A defect pair of interstitial O and B replacing Si in 4H-carborundum in P63mc (charge-state-specific ground-state geometry) was studied in HSE (remark: not checked against measurements), where its (0/-1) charge transition level above the VBM at -1.5% hydrostatic volume change equals 0.935 eV, its (0/-1) charge transition level above the VBM at +1.5% hydrostatic volume change equals 1.044 eV, its CTL (0/-1) referenced to the valence band edge, -2% in-plane biaxial strain on (001) equals 0.950 eV, its CTL (0/-1) referenced to the valence band edge, +2% in-plane biaxial strain on (001) equals 0.848 eV, its Fermi level above E_V at which the stable charge state changes between 0 and -1, for the lowest-energy defect orientation at -1% strain under uniaxial stress along [100] equals 0.935 eV and its Fermi level above E_V at which the stable charge state changes between 0 and -1, for the lowest-energy defect orientation at +1% strain under uniaxial stress along [100] equals 0.953 eV.
Within LAK + Landauer transport, the Σ11 (441)/(-2-25)[1-10] asymmetric tilt grain boundary in CsCl-type IrAl (remark: the same calculation in r2SCAN missed its lab check on pure metals' clean boundaries; may not be converged) is found to have an ASR (area-specific resistance) of 14.7 fΩ m², a mean probability of electron backscattering into the (441) grain for incidence from that grain of 80.5 %, a mean probability of electron backscattering into the (-2-25) grain for incidence from that grain of 80.6 % and a ballistic Landauer conductance per unit area of 0.05492 ×10¹⁵ S/m².